DFT results

## cubic rubidium niobate, on the lattice of KNbO3
MACE-MPA-0 (machine-learned potential) results
longitudinal speed of sound in a polycrystal: 7.775 km/s
transverse speed of sound in a polycrystal: 4.518 km/s
elastic Debye temperature: 629.0 K

## ordered In0.5Al0.5Sb in R3m, #160
LDA results
longitudinal speed of sound in a polycrystal: 4.130 km/s
transverse speed of sound in a polycrystal: 2.277 km/s
elastic Debye temperature: 240.1 K